Calculated properties

- (111) orthorhombic Na3Au2Pb surface [Fmm2, #42]: DFT-r2SCAN surface energy 0.41 J/m2
- (210) orthorhombic HfNbGe surface [Pnma, #62]: DFT-r2SCAN surface energy 2.02 J/m2